A neutral Si vacancy (site 4 of 4) in SnSi₇Ge₈ [Amm2, no. 38] (supercell of 32 atoms) was studied in DFT (PBEsol), where its calculated energy separation between the highest filled and lowest empty states equals 0.000 eV.
Within HSE06 hybrid DFT, Na substituting for Sr in SrCaGe [P31m] (1 in 9) is found to have a calculated energy separation between the highest filled and lowest empty states of 0.000 eV.
Within optB88-vdW, S substituting for As in In₂Ga₄As₃Sb₃ [P31m, no. 157] (1-in-9 replacement) is found to have a calculated energy separation between the highest filled and lowest empty states of 0.000 eV.
Within r2SCAN meta-GGA, a neutral Si-on-Fe antisite (next to 2 Mn and 6 Si) in MnFeSi [P3m1] (36-atom cell) (remark: not the ground state; doubtful) is found to have a calculated energy separation between the highest filled and lowest empty states of 0.000 eV.